| Formula | Symmetry | Case | Theory | Remark | Isotropic ¹¹⁹Sn hyperfine coupling constant A_iso [MHz] | Axial component b of the tin-119 hyperfine tensor (A∥ = A_iso + 2b) [MHz] |
|---|---|---|---|---|---|---|
| rutile SnO2 | P42/mnm | F on O's site next to Zn on Sn's site, charge 0, spin 1/2, about Cs symmetry, nucleus: Sn with 6 O at 2.01 to 2.14 Å, 2.14 Å from the atom with the most spin | hybrid DFT (HSE06) | the isotropic part lacks core polarization | 144 | 5.62 |